DFT-r2SCAN predicts that RuAl (CsCl prototype), Σ5 (210)[001] symmetric tilt GB, Ti on Al site (Al substitutional site, 3.5 Å off the boundary plane, 1 solute/1.19 nm²) (remark: not checked against measurements) has an E<sub>seg</sub> vs. substitutional solute in bulk RuAl (E<sub>seg</sub> < 0: segregation favored) of 0.08 eV.